Calculated properties

monoclinic HfMo₂Mn (C2) was studied in r2SCAN meta-GGA, where its largest atomic magnetic moment equals 3.54 μB, its saturation magnetisation μ_0M_s equals 0.00 T, its unsigned degree of spin polarisation at EF equals 0.00 % and its min(E_non-FM) − EFM equals -208 meV per magnetic atom.
Within the learned potential PET-MAD, at its own relaxed structure and not DFT's, monoclinic LaAl₄Si₃ (Pc) is found to have a volume after relaxation with a machine learning potential of 20.53 Å^3/atom, an E_f (MLIP energies, MLIP-relaxed geometries) of -0.208 eV/atom and a ΔE_MLIP vs. competing phases (all phases MLIP-relaxed) of 85 meV/atom.
MnCo2As (I-4) was studied in r2SCAN meta-GGA, where its crystal density equals 8.07 g/cc, its E_hull (compound itself excluded from the hull) equals 181 meV/atom, its atomisation energy per atom equals 3.96 eV/atom and its density of states at the Fermi energy equals 0.44 per eV per atom.
Within r2SCAN meta-GGA, monoclinic La₂MnIrN₄ (C2/m) is found to have a ΔEf of -0.94 eV/atom.
LuAl3O6 (P21/c) was studied in r2SCAN+rVV10, where its total magnetic moment per atom equals 0.00 μB per atom.
Within r2SCAN+rVV10, monoclinic WAsO₄ (C2/m) is found to have a mean atomic volume of 13.8 Å^3/atom.
Cu4AuPO4 (P-1) was studied in r2SCAN+rVV10 (remark: the magnetic order is undecided), where its largest atomic magnetic moment equals 0.45 μB, its saturation magnetisation μ_0M_s equals 0.00 T, its unsigned degree of spin polarisation at EF equals 0.00 % and its min(E_non-FM) − EFM equals -3 meV per magnetic atom.
orthorhombic Y₂Zn₂O₅ (Pna2₁) was studied in r2SCAN meta-GGA, where its ΔEf equals -2.80 eV/atom.
Within r2SCAN meta-GGA, monoclinic Ag₂MgHfO₄ (C2/m) is found to have a mean atomic volume of 13.5 Å^3/atom.
Within r2SCAN meta-GGA, orthorhombic MoRh₂Cu (Cmcm) is found to have a total magnetic moment per atom of 0.00 μB per atom.
orthorhombic CuVN₂ (Pna2₁) was studied in r2SCAN meta-GGA, where its total magnetic moment per atom equals 0.00 μB per atom.
Within r2SCAN meta-GGA, tetragonal Li₃Mn₄CuP₄ (P4̄2m) is found to have a total magnetic moment per atom of 0.00 μB per atom.
Within r2SCAN meta-GGA, Co3Ni4Cu (R-3m) is found to have a modulus of elasticity in shear of 99 GPa and a Young's modulus (Y) of 257 GPa.
Within r2SCAN meta-GGA, trigonal AuZn (P31m) is found to have a crystal density of 13.92 g/cc, an E_hull (compound itself excluded from the hull) of 7 meV/atom, an atomisation energy per atom of 2.67 eV/atom and a density of states at the Fermi energy of 0.17 per eV per atom.
trigonal PdSi₆ (P3̄m1) was studied in r2SCAN meta-GGA, where its crystal density equals 3.38 g/cc, its E_hull (compound itself excluded from the hull) equals 36 meV/atom, its atomisation energy per atom equals 4.70 eV/atom and its density of states at the Fermi energy equals 0.14 per eV per atom.
the trigonal Sr₂AgHgSnSb (0001) surface (P3m1) was studied in r2SCAN+rVV10, where its surface energy σ equals 0.89 J m⁻².